NaSO₂Br in P2₁/m, no. 11, (0 1 0) face, film thickness 8.2 Å by r2SCAN meta-GGA => calculated band gap E_g 2.2 eV
CaWO4 in I41/a, (101) surface, 4.7 Å film by HSE06 hybrid DFT => calculated direct band gap 6.607 eV
Hg₃ZnS₂Se₂ in Pmm2, no. 25 by MS0 => calculated HOMO-LUMO gap 0.000 eV
Cd₄HgZnSe₆ in P3m1, no. 156, Cu_{Cd} defect (site 3 of 4), on 1 of 16 sublattice sites by r2SCAN meta-GGA (remark: doubtful: the moment doesn't fit the electron count, so bands are partly filled on this k-mesh) => net spin magnetisation per cell 0.556 μ_B, maximum atom-resolved spin moment 0.187 μ_B
Ba₃MgZn₅Sb₆ in P31m, no. 157 by DFT (PBEsol) => heat of formation -0.5 eV atom⁻¹
Ta₂VRu₅ in Pbam, no. 55, (1 0 0) face, film thickness 8.0 Å by BEEF-vdW => DOS near E_F (about ±0.2 eV) 0.880 states/eV per atom
Mg4Bi2N in I4/mmm, (100) surface, 4.3 Å film by r2SCAN meta-GGA => mean NN distance 2.390 Å, distance between the top and bottom atomic planes of the slab 2.959 Å, min. internuclear distance 2.113 Å
NaAgF₂ in P6₃/mmc, no. 194, Cd_{Na} defect, on 1 of 8 sublattice sites by DFT (PBEsol) => optical reflectance for 589 nm light 4.894 %, refractive index at a wavelength of 589 nm 1.563, 589 nm extinction coefficient 0.067, refractive index at a wavelength of 193 nm 1.486, 193 nm extinction coefficient 0.663
ZrAu₂ in I4/mmm, no. 139, (1 0 0) face, film thickness 3.5 Å by DFT-LDA => DOS near E_F (about ±0.2 eV) 0.816 states/eV per atom
Ca4N2BrI in R-3m, (11-20) surface, 9.3 Å film by HISS+SOC => calculated direct band gap 2.219 eV
LiCa₂NSe in P4/mmm, no. 123, O_{N} defect, on 1 of 8 sublattice sites by GAM => calculated maximum gap around the Fermi energy 0.602 eV, calculated HOMO-LUMO gap 0.000 eV
MnRu₂As in Fm-3m, no. 225, (1 1 0) face, film thickness 8.4 Å by PET-OMat-S (machine-learned potential) => E_surf 1.3 J/m^2